Computed values

PBEsol gives the band of the C-C stretch of CH3 bonded to C (mixed with the rock of CH3 bonded to C; skeletal bend at C bonded to three C and N; the highest in wavenumber of 3 such; 4 modes per cell) at the reacting site after the step O-H* + Mo(NtBu)2(NMe2)2 → O-Mo(NtBu)2(NMe2)* + HNMe2 on α-cristobalite SiO2(101) with 4.9 single silanols per nm² (1.6 nm² cell) (remark: the product may have lower forms) a mean length of the stretching bonds of 1.530 Å.